Simulation summary

trigonal Al₆PdLa₂(101̄0) surface (P3̄m1, no. 164), 5.2-Å-thick slab; DFT-HSE06 (remark: doubtful: it includes the strain energy of another functional's geometry); surface energy 0.98 J/m2
L12 Co₃V, point defect Au_V, substitution level 1/8; DFT (LDA); substitution energy 2.98 eV
ScZrSe (P4/nmm); PET-OMat-S (machine-learned potential); lowest optical phonon at the zone centre (negative if imaginary) 80.21 cm⁻¹
LaMnOTe2 (C2/m), Sb substituting for Te (3-fold site), 1 in 12; DFT-HSE06 (remark: not the ground state); net spin moment of the cell 24.01 μB; largest spin moment on one atom 4.254 μB
Au2GaTe3 (Cc), (010) surface, 6.6 Å film; DFT-r2SCAN; calculated band gap 0.00 eV
orthorhombic Ag₃Pd₅(110) surface (Fmmm, no. 69), 4.5-Å-thick slab; DFT-HSE06; density of states within about 0.2 eV of the Fermi level 0.404 states/eV per atom
rhombohedral Cd₃Mg₂SSe₄(112̄0) surface (R3m, no. 160), 8.4-Å-thick slab; DFT (LDA); calculated band gap 1.69 eV
hexagonal Ag₃Pt₂La (P6/mmm, no. 191), point defect Y_La, substitution level 1/6; MACE-MPA-0 (machine-learned potential); substitution energy 0.38 eV
triclinic HgCd₃MgSeTe₄ (P1, no. 1); DFT-r2SCAN; bulk modulus 42 GPa
orthorhombic Ni₄Pt₄FeMn₂ (Immm, no. 71); DFT-r2SCAN; net magnetic moment 1.38 μB/atom
orthorhombic IrTa(001) surface (Pmma, no. 51), 14.4-Å-thick slab; HSE12s; work function 4.53 eV
Ca3Co4Si4 (I-42m), Ga substituting for Si, 1 in 12; DFT-r2SCAN; lattice constant a 7.102 Å; lattice constant c 7.103 Å; mean distance from the doped site to its 4 nearest neighbours 2.413 Å; change in volume per atom 0.748 %